Task: estimate the transition-state theory on rev-vdW-DF2//r2SCAN+rVV10 (no better than guessing on published processes) result for the initial uptake of bis(ethylcyclopentadienyl)ruthenium after the inhibitor methoxytrimethylsilane (100 Pa; a layer with a one-molecule gap in each cell wherever it stays) on bare Ru(0001) versus amorphous Si3N4 with 4.3 NH2 and 4.3 NH per nm² (precursor at 10 Pa) (remark: this method missed its lab check on sticking probabilities; first steps on ideal surfaces, not a film's selectivity; one patch of a glass that a learned potential made; the slab has a lower form; this approach missed its lab check on selectivity; uptake on Ru(0001) is rough; uptake on Si3N4 is rough).
Answer: log10 of the uptake selectivity for Ru(0001) over Si3N4 (ratio of rates) at 150 °C 20.4, log10 of the uptake selectivity for Ru(0001) over Si3N4 (ratio of rates) at 250 °C 16.5 and log10 of the uptake selectivity for Ru(0001) over Si3N4 (ratio of rates) at 350 °C 13.8